Simulation summary

α-gallium nitride, Ga-site Au, net spin 1 μB at charge -1 and 0 μB at charge -2 by DD-r2SCAN (remark: from an extrapolated curve; such barriers missed their lab check, and real ones can be far lower) => classical hole-capture energy barrier from the crossing of the configuration-coordinate curves, initial charge -2 2.31 eV
α-quartz silica (P3221), Si vacancy defect, net spin 1 μB at charge -3 and 0 μB at charge -4, in a metastable form at charge -4 by DD-r2SCAN (remark: an unsure charge correction; one vibration describes it poorly; the carrier changes its orbital on the way; such barriers missed their lab check, and real ones can be far lower) => classical e⁻ capture barrier (CCD curve crossing, q_initial = -3) 0.97 eV, Marcus electron-capture barrier, q = -3 0.45 eV
monoclinic hafnia, Hf-site Cd, net spin 1 μB at charge +1 and 0 μB at charge 0 by HISS (remark: the same atoms are lower as another defect; the carrier changes its orbital on the way; the host also self-traps holes; from an extrapolated curve; such barriers missed their lab check, and real ones can be far lower) => classical hole-capture energy barrier from the crossing of the configuration-coordinate curves, initial charge 0 0.01 eV
beta-silicon nitride, Si-site Pb, net spin 1 μB at charge -1 and 0 μB at charge -2 by HISS (remark: one charge is never the lowest (negative U); it has rearranged away from the named sites; one vibration describes it poorly; from an extrapolated curve; such barriers missed their lab check, and real ones can be far lower) => classical hole-capture energy barrier from the crossing of the configuration-coordinate curves, initial charge -2 2.41 eV